Q: What does DFT-HSE06 give for a neutral oxygen vacancy (V(O)) in Sc2ZrO [Cmmm] (36-atom cell)?
A: The density of states within about 0.4 eV of the Fermi level is 0.657 states/eV per atom.